Computed values

formula & symmetry & case & theory & remark & defect formation enthalpy ΔH_f [eV] \\
\hline
hafnium titanium tin sulfide HfTi₂SnS₈ & P2/m, monoclinic & neutral O interstitial (Oᵢ), 24-atom host supercell, chemical potentials taken from the elemental phases & HSE06+D3(BJ) & doubtful: it includes the strain energy of another functional's geometry & -0.9 \\
intermetallic Nb₇Rh & R-3m, rhombohedral & neutral Rh vacancy (V_Rh), 32-atom cell, Nb-rich growth conditions & LDA & doubtful: it includes the strain energy of another functional's geometry & 3.2 \\